Computed values

r2SCAN-D4//ωB97X-D3(BJ) run on the gas-phase ion-pair formation e⁻ + ZrF(OH)2 → ZrF(OH)⁺ + OH⁻ + e⁻ (remark: not checked against measurements) finished: Eth (thermochemical, 0 K) = 10.64 eV
rev-vdW-DF2 run on bare (0001)-oriented ruthenium surface, ordered monolayer of the alcohol C18H38O (R-OH → RO* + ½ H2, R = octadecyl) (remark: not checked against measurements; a small difference, which magnifies errors) finished: ΔE_rxn per additional molecule for a coverage change from 3.97 to 4.54 nm⁻² (exothermic if negative) = -1.8 eV, ΔE_rxn per additional molecule for a coverage change from 4.54 to 5.29 nm⁻² (exothermic if negative) = -1.7 eV
HSE06-D3(BJ)//r2SCAN+rVV10 run on clean Si(111)-(2×2) with adatoms, neutral C atom on Si's site, A = 1.54 nm² per surface cell (remark: r2SCAN+rVV10 missed its lab check) finished: segregation energy from the sixth atomic layer to an adatom's place (negative if favourable) = 1.46 eV, segregation energy from the sixth atomic layer to the top atomic layer (a site that bears an adatom) (negative if favourable) = 0.94 eV, segregation energy from the sixth atomic layer to the top atomic layer (a threefold site) (negative if favourable) = -0.50 eV, 6th-to-2nd-layer segregation energy, negative when segregation is favoured = -0.36 eV, ΔE_seg(L6→L3), negative for favourable segregation = -0.19 eV
r2SCAN meta-GGA run on beta-Si3N4 [P63/m], Ge on Si's site next to P on Si's site, charge +1, C1 symmetry, atom: the defect's P, with 4 N as neighbours finished: on-site force constant along the stiffest axis (all other atoms fixed) = 48.3 eV/Å², on-site force constant along the intermediate principal axis (all other atoms fixed) = 45.3 eV/Å², self-force constant along the softest principal axis with the rest of the lattice frozen = 42.0 eV/Å²
LAK on r2SCAN geometries run on a-In–Ga–Zn–O with cation ratio In:Ga:Zn = 2:1:2, O atom (bonded to 2 In, 1 Ga and 1 Zn; 3.52 Å from the defect) at interstitial H (charge +1; as a hydroxyl; nearest metals In at 2.5 Å, Ga at 2.7 Å, In at 2.7 Å, In at 2.9 Å and Ga at 2.9 Å) (remark: such values missed their lab check; a learned potential made the glass) finished: electric quadrupole coupling constant C_Q of the O-17 nucleus = -1.83 MHz
RPBE on r2SCAN geometries run on Ir [#225], Te solute atom at an Ir lattice site, coherent TB on (111), (remark: not checked against measurements) finished: segregation energy at the site closest to the fault plane (negative = bound) = -0.122 eV, minimum segregation energy among sites near the fault, negative if attractive = -0.112 eV
r2SCAN meta-GGA run on TiSi2 [#70], Mo diffusion via vacancies, on the Ti sublattice, in a pair with one Ti vacancy, cell setting with a < b < c finished: net Bader charge of the Mo atom in the transition state = 0.17 e, magnetic moment of Mo at the transition state = 0.22 μ_B, relaxation volume ΔV_rel at the transition state = 3.8 Å3, d_min(Mo-Si) at the TS = 2.35 Å
HSE06 on r2SCAN+rVV10 geometries run on polar orthorhombic (Pca21) HfO2 with N on 6.25% of the anion sites and compensating vacancies on 3.12% of the O sites, uniform switching with interconversion of polar and spacer layers, Hf32O58N4 supercell, no external stress (remark: not checked against measurements) finished: barrier height for polarization switching = 55.1 meV per formula unit